First-principles data

[r2SCAN+rVV10] amorphous Zn64In30Sn6 oxide (remark: a learned potential made the glass): ρ = 6.268 g/cm3, Young modulus = 103 GPa, average coordination number of the cations = 4.73, average bond length d_avg = 2.056 angstrom, formation energy per atom (E_form) = -1.64 eV/atom
[DFT (r2SCAN)] amorphous Fe60P20Ta20 alloy (remark: a learned potential made the glass): ρ = 9.714 g/cm3, mean coordination number = 12.1, average bond length d_avg = 2.639 angstrom, formation energy per atom (E_form) = -0.150 eV/atom
[DFT (r2SCAN)] a-In0.8W0.2O1.8 (remark: a learned potential made the glass): static relative permittivity = 14.9
[r2SCAN with HSE06's shift] a-Hf0.52Si0.48O0.8N0.8 (remark: a learned potential made the glass): theoretical optical gap E_opt from Tauc extrapolation = 3.73 eV, refractive index at a wavelength of 633 nm = 2.174
[r2SCAN with HSE06's shift] a-Se57As43 (remark: a learned potential made the glass; this method failed a lab check: Tauc gap, between like materials): theoretical optical gap E_opt from Tauc extrapolation = 1.54 eV
[r2SCAN+rVV10] a-Se68S27As5 (remark: a learned potential made the glass): ρ = 3.656 g/cm3, Young modulus = 10.5 GPa, mean coordination number = 2.04, average bond length d_avg = 2.289 angstrom, formation energy per atom (E_form) = 0.0895 eV/atom
[r2SCAN+rVV10] a-S50Ge36Se14 (remark: a learned potential made the glass): ρ = 3.238 g/cm3, Young modulus = 21.4 GPa, mean coordination number = 2.69, average bond length d_avg = 2.274 angstrom, formation energy per atom (E_form) = -0.267 eV/atom
[DFT (r2SCAN)] a-SiO2-TiO2-BaO-La2O3 (molar ratio 56.4:21.3:16:6.4) (remark: a learned potential made the glass): static relative permittivity = 10.1